First-principles data

- monoclinic La3 Ru2 Zn9 [C2/m, monoclinic], neutral Ru-on-La antisite defect (17-fold site), 28-atom simulation cell, with respect to the elemental phases: DFT-r2SCAN formation energy E_f 2.78 eV
- trigonal Ga4 In2 P3 Sb3 [P3m1, trigonal], neutral P-site vacancy (next to 1 Ga and 3 In), 48-atom simulation cell, with respect to the elemental phases: DFT-PBEsol formation energy E_f 2.15 eV
- orthorhombic Cu5 Ni1 [Amm2, orthorhombic], neutral Cu-site vacancy (site 1 of 5), Ni-rich limit, 36-atom supercell: SevenNet-l3i5 (machine-learned potential) formation energy E_f 1.03 eV
- ordered Hf0.25Zr0.5Ti0.25S2, neutral S-site vacancy (site 1 of 8) in a sheet, 36-atom simulation cell, with respect to the elemental phases: r²SCAN+D3(BJ) (remark: doubtful: it includes the strain energy of another functional's geometry) formation energy E_f 3.21 eV
- orthorhombic Nb5 P1 Si2 [Fmmm, orthorhombic], neutral Nb-site vacancy (4-fold site), 32-atom simulation cell, with respect to the elemental phases: r²SCAN+D3(BJ) formation energy E_f 2.15 eV
- tetragonal Ag1 Hf2 Pd3 [P4mm, tetragonal], neutral Hf-on-Pd antisite defect (next to 1 Ag, 5 Hf and 4 Pd), 24-atom simulation cell, with respect to the elemental phases: DFT (LDA) (remark: doubtful: it includes the strain energy of another functional's geometry) formation energy E_f 2.14 eV
- cubic C2 Co6 Ga1 Mg1 [Fm-3m, cubic], neutral C-site vacancy, 40-atom simulation cell, with respect to the elemental phases: PET-OMat-S (machine-learned potential) formation energy E_f 0.92 eV
- trigonal Au3 Ga6 Sr2 [P31m, trigonal], neutral Sr-site vacancy, 33-atom simulation cell, with respect to the elemental phases: DFT-r2SCAN formation energy E_f 3.23 eV
- Y2Pt3CuGa4 [P-4m2], neutral Y interstitial, 30-atom cell, from the pure elements: DFT-HSE06 (remark: doubtful: it includes the strain energy of another functional's geometry) formation energy E_f 1.54 eV
- rhombohedral ordered Cd0.4Zn0.6Te [R3m, rhombohedral], neutral Zn-on-Te antisite defect (site 4 of 5), 40-atom simulation cell, with respect to the elemental phases: DFT (LDA) (remark: doubtful: it includes the strain energy of another functional's geometry) formation energy E_f 3.31 eV
- trigonal Bi2 Sb1 Se3 [P-3m1, trigonal], neutral Bi self-interstitial, 36-atom simulation cell, with respect to the elemental phases: r²SCAN+D3(BJ) formation energy E_f 2.08 eV
- monoclinic Na2 Ni1 O4 Pb1 [P2/m, monoclinic], neutral Pb-on-Ni antisite defect, 32-atom simulation cell, with respect to the elemental phases: DFT-PBEsol formation energy E_f 0.52 eV
- monoclinic Mg2 S3 Se3 Zn4 [Cm, monoclinic], neutral Se-site vacancy (next to 1 Mg and 3 Zn), 48-atom simulation cell, with respect to the elemental phases: rev-vdW-DF2 (remark: doubtful: it includes the strain energy of another functional's geometry) formation energy E_f 3.33 eV
- LaAu7Zn5 [C2], neutral Au vacancy (next to 9 Au, 1 La and 4 Zn), 26-atom cell, from the pure elements: DFT-r2SCAN formation energy E_f 0.72 eV
- hexagonal Li1 P1 Sr1 [P6_3/mmc, hexagonal], neutral P-site vacancy, 24-atom simulation cell, with respect to the elemental phases: SOGGA formation energy E_f 3.99 eV
- monoclinic K1 S8 V5 [C2/m, monoclinic], neutral S-site vacancy (site 4 of 4), 28-atom simulation cell, with respect to the elemental phases: DFT-r2SCAN (remark: doubtful: the cell, or its vacuum, may be too small for this result) formation energy E_f 2.47 eV
- tetragonal Al5 Mo2 Ru1 [P4/mmm, tetragonal], neutral Al-on-Mo antisite defect (next to 12 Al), 32-atom simulation cell, with respect to the elemental phases: PET-MAD-S 1.6 (machine-learned potential) formation energy E_f 1.23 eV
- monoclinic Cu1 Sr2 [C2/m, monoclinic], neutral O interstitial defect, Cu-rich limit, 36-atom supercell: DFT-r2SCAN formation energy E_f -5.26 eV
- SrNi2Al9 [P6/mmm], neutral Ni vacancy, 24-atom cell, from the pure elements: DFT-HSE06 (remark: doubtful: it includes the strain energy of another functional's geometry) formation energy E_f 2.17 eV
- triclinic O1 Sr1 Y1 [P-1, triclinic], neutral O-site vacancy (site 1 of 2), 36-atom simulation cell, with respect to the elemental phases: DFT (LDA) (remark: doubtful: it includes the strain energy of another functional's geometry) formation energy E_f 7.20 eV
- IrCu2Al3 [P4/mmm], neutral N interstitial, 24-atom cell, from the pure elements: DFT-HSE06 (remark: doubtful: it includes the strain energy of another functional's geometry) formation energy E_f 1.03 eV
- Ca2CdAs2 [Cmc21], neutral Ca vacancy (5-fold site), 30-atom cell, from the pure elements: mBEEF (remark: doubtful: it includes the strain energy of another functional's geometry) formation energy E_f 4.26 eV
- monoclinic ordered SnS0.75Se0.25Te [Cm, monoclinic], neutral Sn-site vacancy (site 3 of 3), 48-atom simulation cell, with respect to the elemental phases: DFT-PBEsol formation energy E_f 1.35 eV
- rhombohedral Se3 Sn2 [R-3m, rhombohedral], neutral Sn-site vacancy, Sn-rich limit, 35-atom supercell: GAM (remark: doubtful: it includes the strain energy of another functional's geometry) formation energy E_f 0.24 eV